{"compound": "MoP (molybdenum phosphide)", "space_group": "P-6m2, no. 187", "system": "Cd_P center", "method": "PBEsol on r2SCAN geometries", "remark": "not checked against measurements", "solution energy (against bulk Cd and bulk P) [eV]": 3.97}
{"compound": "TiSi (titanium monosilicide)", "space_group": "Pnma, no. 62", "system": "Zn_Si center, rich limits from the elemental reference phases or the onset of spontaneous vacancy formation, neglecting secondary compound phases", "method": "PBEsol on r2SCAN geometries", "remark": "not checked against measurements", "solution energy (Ti-rich, Zn from bulk Zn) [eV]": -0.45, "solution energy (Si-rich, Zn from bulk Zn) [eV]": 1.26}
{"compound": "added Ni atom in a-Y2Si2O7", "system": "in charge state +1, E_F = (E_VBM + E_CBM)/2, averaged over the most favourable site per cell", "method": "HSE06 on r2SCAN geometries", "remark": "not checked against measurements; a learned potential made the glass", "solution energy (against a free Ni atom) [eV]": -2.82}
{"compound": "Ta2N (ditantalum nitride)", "space_group": "P-31m, no. 162", "system": "Cr_i center", "method": "r2SCAN", "remark": "not checked against measurements; it pushes an atom of N off its site", "solution energy (against bulk Cr) [eV]": 6.50}
{"compound": "Mo2C", "space_group": "Pbcn", "system": "Zr on Mo's site", "method": "RPBE on r2SCAN geometries", "remark": "not checked against measurements", "solution energy (against bulk Zr and bulk Mo) [eV]": -0.79}
{"compound": "TiN", "space_group": "Fm-3m", "system": "C trapped at a vacancy of N, C next to 6 Ti, including the vacancy's formation, C taken from diamond, removed N referred to the pure element", "method": "PBEsol on rescaled r2SCAN geometries", "remark": "not checked against measurements", "solution energy (without zero-point energy) [eV]": 1.83}
{"compound": "NbAl3 (niobium trialuminide)", "space_group": "I4/mmm, no. 139", "system": "Ge_Nb center, rich limits from the elemental reference phases or the onset of spontaneous vacancy formation, neglecting secondary compound phases", "method": "RPBE on r2SCAN geometries", "remark": "not checked against measurements", "solution energy (Nb-rich, Ge from bulk Ge) [eV]": 3.76, "solution energy (Al-rich, Ge from bulk Ge) [eV]": 2.09}
{"compound": "TiC (titanium carbide)", "space_group": "Fm-3m, no. 225", "system": "N_i center, N at its most stable position, relative to N2 gas", "method": "PBEsol on rescaled r2SCAN geometries", "remark": "not checked against measurements; the lowest interstitial has a host atom off its site, which may take a high barrier to reach; in the undisturbed crystal it would dissolve less, bind to vacancies much more strongly and perhaps move faster", "solution energy (without zero-point energy) [eV]": 0.69, "solution energy (with zero-point energy from r2SCAN) [eV]": 0.72}